At the ωB97M-V/SMD//B3LYP-D4 level, the third transition state in the aqueous cleavage of the Si-O bond of Si(OH)F2-OH by water (3 further explicit waters, in pure water, associative path; at this point: H transfer) shows a WBI of the Si–O bond to the leaving group of 0.49, an IAO-derived charge of the silicon center of 1.98 e and an IAO charge on the leaving O of -0.79 e.
At the r2SCAN level, a Ga atom (bonded to 4 O; 3.01 Å from the defect) at an O vacancy holding one H (charge -1; as H on metal; the missing O was bonded to 1 In and 2 Ga; nearest metals Ga at 1.6 Å, Ga at 2.0 Å, In at 2.2 Å, Ga at 3.3 Å and Ga at 3.3 Å) in amorphous InGaO_x (In/Ga = 1/5) (remark: such values missed their lab check; a learned potential made the glass; metals trap two of the electrons, and in HSE06 such forms are almost never as stable as charge +1) shows a nuclear quadrupole coupling constant C_Q of ⁷¹Ga of 24.0 MHz and an EFG asymmetry parameter η of 0.79.
According to harmonic transition-state theory on rev-vdW-DF2, the conversion of adsorbed CCCH$_2$CH$_2$C(O)O and adsorbed oxygen into adsorbed CCCH$_2$CHC(O)O and adsorbed OH on Ir(100) (remark: this method missed its lab check on barriers; the barrier may be too low, as DFT didn't follow the whole path) has a log10 of the forward rate coefficient in s⁻¹ per surface site at 200 °C, for unit coverages of the reactants of 0.1, a log10 of the forward rate coefficient in s⁻¹ per surface site at 300 °C, for unit coverages of the reactants of 2.2, a log10 of the forward rate coefficient in s⁻¹ per surface site at 400 °C, for unit coverages of the reactants of 3.7 and a log10(k$_{rev}$/s⁻¹) at 300 °C, per site at unit coverages of 2.7.
At the r2SCAN level, Li interstitial in a-WSi$_2$ (optimized from starting points in the largest free-volume pockets, avg. over sites) (remark: this method missed its lab check; a learned potential made the glass; single hops understate the barrier to diffusion) shows a minimum single-hop barrier of 1.15 eV and a transition-state solution energy for the easiest hop, relative to bulk lithium of 0.70 eV.
At the HSE06 level, a Si dangling bond (backed by three C) with added SH near the interface of Al2O3 on 4H-SiC(0001) (0.9 Å into the 4H-SiC from interface 1, the Si face, (0001), of 4H-SiC against Al2O3) (remark: one site in one model; the site was built around H, so may be tight; a lower structure may be missing; the passivant also bonds to other atoms; a nearby site is lower; a lower state of another sort isn't counted; its depth differs with its charge; not checked against measurements) shows a passivation reaction energy (negative if exothermic) exchanging atoms with orthorhombic S8 and H2 molecules (Fermi level at mid-gap of 4H-SiC) of 0.13 eV and a passivation energy using H$_2$S, liberating 1/2 H$_2$, negative when exothermic, with E$_F$ at gap centre of 4H-SiC of 0.56 eV.
At the HSE06 level, Al on Si's site next to interstitial H in alpha-quartz SiO2 in P3221 (in its lowest form at each charge) (remark: not checked against measurements) shows a formation energy change ΔE$_{form}$ of the defect in charge state 0 for a -1.5% hydrostatic change in cell volume of 37 meV, a formation energy change ΔE$_{form}$ of the defect in charge state 0 for a +1.5% hydrostatic change in cell volume of -37 meV, an E$_{form}$(ε$_{biax}$ = -2%) − E$_{form}$(ε$_{biax}$ = 0), (001) plane, q = 0 of 100 meV, an E$_{form}$(ε$_{biax}$ = +2%) − E$_{form}$(ε$_{biax}$ = 0), (001) plane, q = 0 of -108 meV, a formation energy at -1% strain under [100] uniaxial stress relative to the unstrained crystal, charge state 0, energetically most favourable orientation of 9 meV and a formation energy at +1% strain under [100] uniaxial stress relative to the unstrained crystal, charge state 0, energetically most favourable orientation of -40 meV.
According to HSE06 ΔSCF on r²SCAN+rVV10 geometries, an N atom (in C9H24HfN3; bonded to 2 C and Hf) of reacted Hf(NEtMe)4 (split into C9H24HfN3 (on Al and N) and C3H8N (on Al)) on clean (10-10) surface of AlN (adsorption density 0.59 nm⁻²) (remark: its lab check passed, but had no case like this; other products may be lower) has a binding energy E$_b$ of the nitrogen 1s level with respect to the vacuum level of the surface without adsorbates (calibrated to one measured line) of 402.88 eV and a nitrogen 1s core-electron binding energy shift (ΔCEBE) from the same level in the substrate of 1.76 eV.
At the PW6B95-D3(BJ)//ωB97X-D3(BJ) level, the gas-phase protolysis ScHCl2 + H2 → ScH2Cl + HCl (remark: the same calculation in ωB97M-V missed its lab check on transition metals' reaction enthalpies) shows an enthalpy of reaction at 298 K of 219.3 kJ/mol.
At the r2SCAN level, a vanadium substitutional on strontium in cubic perovskite SrTiO$_3$ shows a local magnetic moment on the V atom in charge state 0, within its PAW sphere of 2.45 Bohr magnetons.
According to rev-vdW-DF2, the reaction CH3N(C)CH2C(CH3)O* → CH3N(C)CH2C(CH2)O* + H* on Ni(111) (remark: this method missed its lab check) has an activation barrier relative to the adsorbed reactant of 0.52 eV.
According to PBE0-D3(BJ)/SMD//B3LYP-D4, the aqueous cleavage of the Si-O bond of Si(CH2NH2)(OH)2-OSiH3 (a cluster model of a low-k film or a silane's monolayer) by HF2⁻ (3 further explicit waters, etchant at 1 mol/L, associative path) (remark: this method missed its lab check) has a ΔG(separated reactants → reactant complex) at 25 °C of -24.5 kJ/mol, a ΔG‡(TS1) vs. separated reactants (Si–F formation, 25 °C) of 2.4 kJ/mol, a Gibbs free energy of the intermediate (adduct) relative to the separated reactants at 25 °C of -17.6 kJ/mol, a ΔG(isolated reactants → transition state 2) for cleavage of the Si–O bond at 25 °C of 21.9 kJ/mol and a product-complex free energy at 25 °C, referenced to the free reactants of -9.9 kJ/mol.
According to r²SCAN+rVV10//rev-vdW-DF2, the reaction Rh(CH2CHCH2)* + O* → Rh* + CH2CH(CH2)O* on Rh(100) (remark: the same calculation in rev-vdW-DF2 missed its lab check; the saddle is only one stage's, and another may be higher; DFT didn't follow the whole path) has an activation energy relative to the separately adsorbed reactants of 1.71 eV.
According to harmonic transition-state theory on optB88-vdW//rev-vdW-DF2, the cleavage of PH$_2$* into PH* and H* on Al/Cu-terminated η2-CuAl(001) (setting with b shortest and a longest) (remark: the same calculation in rev-vdW-DF2 missed its lab check on barriers) has a log10 k$_f$(200 °C) in s⁻¹ of 4.3, a log10 k$_f$(300 °C) in s⁻¹ of 5.9, a log10 k$_f$(400 °C) in s⁻¹ of 6.9 and a log10(k$_{rev}$/s⁻¹) at 300 °C, per site at unit coverages of 4.7.
According to RPBE at r²SCAN's lattice, Ca on Hf's site next to S on O's site in monoclinic HfO2 in P21/c (charge +4, at a 3-fold site of O, C1 symmetry, local vibrational mode: the 3rd highest of 3) (remark: its lab check passed, but had no case like this; the structure may be metastable in r2SCAN; may lie within the host's longitudinal optical band) has a harmonic vibrational wavenumber of 798 cm^-1.
At the PBEsol on r²SCAN geometries level, an extra Mg atom in amorphous TaC (relaxed from the largest voids, mean over sites) (remark: not checked against measurements; a learned potential made the glass; an estimate, as the glass settled further at some sites; the glass settled further at some sites) shows an insertion energy relative to bulk Mg of -0.77 eV.
According to ωB97M-V//ωB97X-D3(BJ), Ta(CH$_3$)$_2$Cl$_2$F + HF → Ta(CH$_3$)Cl$_2$F$_2$ + CH$_4$ (gas-phase protonolysis) (remark: this method missed its lab check on activation energies) has an activation enthalpy at 298 K relative to the separated reactants on the singlet surface of 11.6 kJ/mol.